DFT results

| Formula | Case | Functional | Remark | Result |
|---|---|---|---|---|
| isolated neutral Be–Mg diatomic system | lowest-lying state found, measured from the free-atom dissociation limit | scalar-relativistic Hartree-Fock | not checked against measurements | interaction energy at a separation of 1.2 Å 12.18 eV; interaction energy at a separation of 1.3 Å 9.590 eV; interaction energy at a separation of 1.4 Å 7.606 eV; interaction energy at a separation of 1.5 Å 6.077 eV; interaction energy at a separation of 1.6 Å 4.833 eV; interaction energy at a separation of 1.8 Å 2.758 eV |
| isolated neutral Li–Ge diatomic system | lowest-lying state found, measured from the free-atom dissociation limit | scalar-relativistic LDA | not checked against measurements | interaction energy at a separation of 0.7 Å 77.19 eV; interaction energy at a separation of 0.8 Å 47.18 eV; interaction energy at a separation of 0.9 Å 29.94 eV; interaction energy at a separation of 1 Å 19.66 eV; interaction energy at a separation of 1.1 Å 13.22 eV; interaction energy at a separation of 1.2 Å 8.989 eV |
| isolated neutral He–Zr diatomic system | lowest-lying state found, measured from the free-atom dissociation limit | scalar-relativistic CCSD(T) | not checked against measurements | interaction energy at a separation of 1.3 Å 5.897 eV; interaction energy at a separation of 1.4 Å 3.803 eV; interaction energy at a separation of 1.5 Å 2.463 eV; interaction energy at a separation of 1.6 Å 1.626 eV; interaction energy at a separation of 1.8 Å 0.810 eV; interaction energy at a separation of 2 Å 0.524 eV |
| isolated neutral P–Sn diatomic system | lowest-lying state found, measured from the free-atom dissociation limit | scalar-relativistic Hartree-Fock | not checked against measurements | interaction energy at a separation of 0.6 Å 825.4 eV; interaction energy at a separation of 0.7 Å 504.8 eV; interaction energy at a separation of 0.8 Å 305.0 eV; interaction energy at a separation of 0.9 Å 188.6 eV; interaction energy at a separation of 1 Å 121.0 eV; interaction energy at a separation of 1.1 Å 80.11 eV |
| isolated neutral V–Se diatomic system | lowest-lying state found, measured from the free-atom dissociation limit | scalar-relativistic MP2 | not checked against measurements | interaction energy at a separation of 0.4 Å 2612.9 eV; interaction energy at a separation of 0.45 Å 1816.8 eV; interaction energy at a separation of 0.5 Å 1300.9 eV; interaction energy at a separation of 0.6 Å 726.5 eV; interaction energy at a separation of 0.7 Å 441.0 eV; interaction energy at a separation of 0.8 Å 276.8 eV |
| isolated neutral Br–Os diatomic system | lowest-lying state found, measured from the free-atom dissociation limit | scalar-relativistic ωB97M-V | not checked against measurements | interaction energy at a separation of 0.8 Å 551.6 eV; interaction energy at a separation of 0.9 Å 340.7 eV; interaction energy at a separation of 1 Å 213.6 eV |
| isolated neutral Ar–Cs diatomic system | lowest-lying state found, measured from the free-atom dissociation limit | scalar-relativistic ωB97M-V | not checked against measurements | interaction energy at a separation of 0.25 Å 10146.5 eV; interaction energy at a separation of 0.3 Å 6654.9 eV; interaction energy at a separation of 0.35 Å 4489.5 eV; interaction energy at a separation of 0.4 Å 3158.1 eV; interaction energy at a separation of 0.45 Å 2304.8 eV; interaction energy at a separation of 0.5 Å 1732.3 eV |
| isolated neutral He–Xe diatomic system | lowest-lying state found, measured from the free-atom dissociation limit | scalar-relativistic CCSD(T) | the same calculation in r2SCAN missed its lab check on noble gases' repulsion below 80 eV | interaction energy at a separation of 0.15 Å 3670.3 eV; interaction energy at a separation of 0.2 Å 2198.2 eV; interaction energy at a separation of 0.25 Å 1413.0 eV; interaction energy at a separation of 0.3 Å 946.5 eV; interaction energy at a separation of 0.35 Å 660.6 eV; interaction energy at a separation of 0.4 Å 480.3 eV |
| isolated neutral Cs–Re diatomic system | lowest-lying state found, measured from the free-atom dissociation limit | scalar-relativistic Hartree-Fock | not checked against measurements; lacks spin-orbit coupling, which matters here | interaction energy at a separation of 2 Å 8.772 eV; interaction energy at a separation of 2.2 Å 5.316 eV; interaction energy at a separation of 2.4 Å 3.592 eV; interaction energy at a separation of 2.6 Å 2.580 eV; interaction energy at a separation of 2.8 Å 1.782 eV; interaction energy at a separation of 3 Å 1.190 eV |
| isolated neutral Nb–Pt diatomic system | lowest-lying state found, measured from the free-atom dissociation limit | scalar-relativistic Hartree-Fock | not checked against measurements | interaction energy at a separation of 0.8 Å 675.6 eV; interaction energy at a separation of 0.9 Å 403.2 eV; interaction energy at a separation of 1 Å 244.4 eV |
| isolated neutral Al–Ar diatomic system | lowest-lying state found, measured from the free-atom dissociation limit | scalar-relativistic ωB97M-V | not checked against measurements | interaction energy at a separation of 0.9 Å 107.0 eV; interaction energy at a separation of 1 Å 75.53 eV; interaction energy at a separation of 1.1 Å 52.33 eV; interaction energy at a separation of 1.2 Å 35.62 eV; interaction energy at a separation of 1.3 Å 24.08 eV; interaction energy at a separation of 1.4 Å 16.32 eV |
| isolated neutral He–Ga diatomic system | lowest-lying state found, measured from the free-atom dissociation limit | scalar-relativistic PBE0 | not checked against measurements | interaction energy at a separation of 0.07 Å 7600.2 eV; interaction energy at a separation of 0.1 Å 4460.8 eV; interaction energy at a separation of 0.125 Å 3119.8 eV; interaction energy at a separation of 0.15 Å 2281.1 eV; interaction energy at a separation of 0.2 Å 1313.1 eV; interaction energy at a separation of 0.25 Å 806.8 eV |
| isolated neutral Br–I diatomic system | lowest-lying state found, measured from the free-atom dissociation limit | scalar-relativistic ωB97M-V | not checked against measurements | interaction energy at a separation of 0.3 Å 10863.0 eV; interaction energy at a separation of 0.35 Å 7415.1 eV; interaction energy at a separation of 0.4 Å 5161.6 eV; interaction energy at a separation of 0.45 Å 3648.4 eV; interaction energy at a separation of 0.5 Å 2668.1 eV; interaction energy at a separation of 0.6 Å 1536.5 eV |
| an isolated pair of neutral B and Re atoms | lowest electronic state found, relative to the separate atoms | scalar-relativistic MP2 | not checked against measurements; lacks spin-orbit coupling, which matters here | interaction energy at a separation of 0.7 Å 188.7 eV; interaction energy at a separation of 0.8 Å 110.9 eV; interaction energy at a separation of 0.9 Å 66.36 eV; interaction energy at a separation of 1 Å 39.44 eV; interaction energy at a separation of 1.1 Å 22.60 eV; interaction energy at a separation of 1.2 Å 11.83 eV |
| isolated neutral P–Y diatomic system | lowest-lying state found, measured from the free-atom dissociation limit | scalar-relativistic PBE0 | not checked against measurements | interaction energy at a separation of 0.5 Å 1154.1 eV; interaction energy at a separation of 0.6 Å 650.9 eV; interaction energy at a separation of 0.7 Å 401.7 eV; interaction energy at a separation of 0.8 Å 264.5 eV; interaction energy at a separation of 0.9 Å 176.1 eV; interaction energy at a separation of 1 Å 116.3 eV |
| isolated neutral Rh–Re diatomic system | lowest-lying state found, measured from the free-atom dissociation limit | scalar-relativistic CCSD(T) | not checked against measurements; lacks spin-orbit coupling, which matters here; less sure, as one determinant describes the pair poorly | interaction energy at a separation of 2 Å -1.312 eV; interaction energy at a separation of 2.2 Å -2.001 eV |